Task: estimate the PBEsol on r²SCAN+rVV10 geometries result for a (001) superlattice of anatase TiO2 and HfO2 (5 and 1 cation planes in turn, stress-free, space group C2, the ideal anatase cell's axes a ≤ b) (remark: not checked against measurements).
Answer: average a-axis dynamical effective charge of oxygen -3.16 e, average Z*$_{bb}$(O) -3.16 e and site-averaged BEC of O along c -2.76 e

Task: estimate the PBEsol on r²SCAN+rVV10 geometries result for Zn-doped anatase TiO$_2$ with 1 Zn on the Ti sublattice and 2 H at interstitial sites per 16 f.u. (lowest arrangement found, stress-free, space group P1, the ideal anatase cell's axes a ≤ b) (remark: not checked against measurements).
Answer: average a-axis dynamical effective charge of oxygen -3.10 e, average Z*$_{bb}$(O) -3.12 e, site-averaged BEC of O along c -2.67 e, average a-axis dynamical effective charge of hydrogen 0.57 e, average Z*$_{bb}$(H) 0.75 e and site-averaged BEC of H along c 0.43 e

Q: What does PBEsol on r²SCAN+rVV10 geometries give for rock-salt CaO with 2 Mg for Ca in 16 formula units (one quasi-random cell, stress-free, space group Fmmm, pseudocubic axes a ≤ b ≤ c) (remark: not checked against measurements)?
A: The average a-axis dynamical effective charge of oxygen is -2.33 e, the average Z*$_{bb}$(O) is -2.33 e and the site-averaged BEC of O along c is -2.33 e.

Task: estimate the PBEsol on r²SCAN+rVV10 geometries result for anatase-type TiO$_2$ doped with 1 Ti-site Dy and 1 O-site F per 16 formula units (lowest arrangement found, stress-free, space group Pm, the ideal anatase cell's axes a ≤ b) (remark: not checked against measurements; functionals give different space groups).
Answer: average a-axis dynamical effective charge of oxygen -3.06 e, average Z*$_{bb}$(O) -3.22 e, site-averaged BEC of O along c -2.81 e, average a-axis dynamical effective charge of fluorine -3.50 e, average Z*$_{bb}$(F) -0.87 e and site-averaged BEC of F along c -0.94 e

Task: estimate the PBEsol on r²SCAN+rVV10 geometries result for RP Ba$_4$Ti$_3$O$_{10}$ (stress-free, space group Fmm2, the ideal Ruddlesden-Popper cell's axes a ≤ b) (remark: not checked against measurements).
Answer: average a-axis dynamical effective charge of oxygen -2.95 e, average Z*$_{bb}$(O) -2.95 e and site-averaged BEC of O along c -2.90 e

Q: What does PBEsol on r²SCAN+rVV10 geometries give for rock-salt-structured MgO with 4 Ga-for-Mg substitutions and 2 Mg vacancies among 16 formula units (lowest arrangement found, stress-free, space group C2/m, pseudocubic axes a ≤ b ≤ c) (remark: not checked against measurements)?
A: The average a-axis dynamical effective charge of oxygen is -1.98 e, the average Z*$_{bb}$(O) is -1.98 e and the site-averaged BEC of O along c is -2.06 e.